1. Si (space group Fd-3m, cubic), K interstitial at the perfect screw (0°) dislocation, Burgers vector 1/2⟨110⟩, line along ⟨110⟩, core structure: glide set, reconstructed with a double period, one defect per 15.4 Å of line: DFT (r2SCAN) (remark: this method missed its lab check; the core shifts or is rebuilt, so it depends on the defects' spacing) binding energy to the dislocation in charge state +1 (positive = attractive) 4.93 eV
2. SiC (space group F-43m, cubic), Al_Si at the C core of the 30° Shockley partial dislocation, Burgers vector 1/6⟨112⟩, line along ⟨110⟩, glide plane (111), core structure: glide set, with its core atoms paired along the line, one defect per 12.3 Å of line: DFT (r2SCAN) (remark: this method missed its lab check in Si) binding energy to the dislocation (positive = attractive) at a Fermi level 0.49 eV above the VBM 0.41 eV, binding energy to the dislocation (positive = attractive) at a Fermi level 1.72 eV above the VBM 0.41 eV